Calculations on Tl3AsSeS2 in Cm with r²SCAN+rVV10 yield a computed band gap of 1.12 eV.

With DFT (r2SCAN), we obtain for HfTi3CrC5 in R3m (-0.75% biaxial strain in the (0001) plane) a lattice constant a of 3.056 Å, a lattice constant c of 37.56 Å, a density of 7.121 g/cm³, a mean distance to the nearest neighbour of 2.148 Å, a shortest distance from Ti to its first shell of neighbours of 2.161 Å and a longest distance from Ti to its first shell of neighbours of 2.167 Å.

With DFT (r2SCAN), we obtain for Pd2Co3Pt2Ni in I-4m2 (+0.75% biaxial strain in the (100) plane) a magnetic moment of 1.09 μB per atom.

Calculations on rhombohedral BeMg₃S₂Te₂ in R3m with DFT (r2SCAN) yield a formation energy of -1.17 eV per atom.